Computed values

## Cd₂S₃Se₂Zn₃ (No. 44), +2% biaxial strain parallel to (010)
DFT (PBEsol) results
calculated band gap: 1.0 eV

## In₄NPSb₂ (No. 160)
hybrid DFT (HSE06) results
calculated band gap: 0.0 eV

## C₂SiTi (No. 156)
hybrid DFT (HSE06) results
calculated band gap: 1.7 eV

## HgSe₂Te₂Zn₃ (No. 160), -1% strain applied along the [11̄00] axis
CAM-B3LYP+SOC results
calculated band gap: 2.4 eV